DFT results

ScIn(BO3)2 (space group R-3), Be on B's site by r2SCAN with HSE06 band edges (remark: further charges may be stable) → (0/-1) charge transition level above the VBM 1.46 eV, (0/-1) charge transition level below the CBM 4.51 eV